Calculated properties

crystal, symmetry, case, method, remark, result
ordered Zr0.5Ti0.5NCl, #10, "2D form, 1 layer", DFT-LDA, -, calculated band gap 1.13 eV
(110)-oriented Sn4Ni3 surface, #12, 3.9 Å film, DFT-LDA, -, density of states within about 0.2 eV of the Fermi level 0.790 states/eV per atom
ordered Mg0.25Zn0.75O, #215, "copper substituting for zinc, 16.7% Cu", GGA-PBE, -, lattice constant a 4.609 Å; mean distance from the doped site to its 4 nearest neighbours 2.008 Å; change in volume per atom -0.390 %
(11-20)-oriented TiHfC surface, #160, 4.7 Å film, DFT-LDA, doubtful: it includes the strain energy of another functional's geometry, surface energy 3.11 J/m²
Au, -, "(111) thin film, about 9 Å thick, with In for the outermost Au", revPBE, -, work function 3.98 eV
GaTi2Si, #26, -, SevenNet-l3i5 (machine-learned potential), -, formation energy -0.60 eV per atom
rhombohedral Bi2Se3, -, "2D form, 2 layers", PBE0@PBE, -, ionization potential 6.05 eV
(11-20)-oriented ordered GaP0.6As0.4 surface, #160, 7.9 Å film, GGA-PBE, -, electron affinity 4.00 eV